{"formula": "Ag-Cu-Sn compound AgCuSn", "sg": "I4mm, No. 107", "case": "under 16 GPa", "xc": "PBEsol+D3(BJ)", "DOS within ~0.2 eV of E_F [states/eV per atom]": 0.238, "mean Fermi velocity ⟨v_F⟩ [10⁵ m/s]": 11.08}
{"formula": "HfTiN", "sg": "Cmmm", "case": "+2.4% uniaxial strain along [010]", "xc": "DFT (PBEsol)", "DOS within ~0.2 eV of E_F [states/eV per atom]": 0.473, "energy relative to the unstrained structure [meV atom⁻¹]": 8.996, "uniaxial stress σ (positive in tension) [GPa]": 8.525}
{"formula": "TaVS5", "sg": "I4mm", "case": "at 4.5 GPa", "xc": "r2SCAN meta-GGA", "DOS within ~0.2 eV of E_F [states/eV per atom]": 0.483}
{"formula": "tantalum selenide (Ta2Se5)", "sg": "I4/mmm, No. 139", "xc": "r2SCAN+rVV10", "DOS within ~0.2 eV of E_F [states/eV per atom]": 0.476}
{"formula": "A15 Nb3Sn", "sg": "Pm-3n, No. 223", "xc": "TPSS", "DOS within ~0.2 eV of E_F [states/eV per atom]": 1.460}
{"formula": "HfTi2VSi4", "sg": "Pmm2", "xc": "r2SCAN meta-GGA", "DOS within ~0.2 eV of E_F [states/eV per atom]": 0.472}
{"formula": "Li3Mg", "sg": "Fm-3m", "xc": "DFT-LDA", "DOS within ~0.2 eV of E_F [states/eV per atom]": 0.527, "mean Fermi velocity ⟨v_F⟩ [10⁵ m/s]": 7.289, "G_VRH [GPa]": 7.10, "VRH Young's modulus [GPa]": 19.15, "C11 [GPa]": 23.29, "C12 [GPa]": 19.89}
{"formula": "SiWO4", "sg": "Cmmm, No. 65", "xc": "DFT (PBEsol)", "DOS within ~0.2 eV of E_F [states/eV per atom]": 0.232}
{"formula": "lanthanum ruthenium silicide (LaRu3Si2)", "sg": "P6/mmm, No. 191", "case": "under 4 GPa", "xc": "DFT (PBE)", "DOS within ~0.2 eV of E_F [states/eV per atom]": 0.908}
{"formula": "Ti-Cu compound TiCu", "sg": "P-6m2, No. 187", "xc": "SCAN", "DOS within ~0.2 eV of E_F [states/eV per atom]": 1.109, "mean Fermi velocity ⟨v_F⟩ [10⁵ m/s]": 2.888}
{"formula": "Fe-Pt-Ni compound FePtNi2", "sg": "Cmmm, No. 65", "xc": "DFT (PBEsol)", "DOS within ~0.2 eV of E_F [states/eV per atom]": 1.042, "mean Fermi velocity ⟨v_F⟩ [10⁵ m/s]": 2.766, "spin polarization near E_F [%]": -60.00, "highest spin magnetic moment among all atomic sites [μ_B]": 2.900, "direction-averaged Drude plasma frequency [eV]": 5.581, "product of resistivity and electron mean free path, averaged over directions [10⁻¹⁶ Ω m²]": 7.270}
{"formula": "ε-ZrH2", "xc": "DFT (PBE)", "DOS within ~0.2 eV of E_F [states/eV per atom]": 0.212, "mean Fermi velocity ⟨v_F⟩ [10⁵ m/s]": 4.277}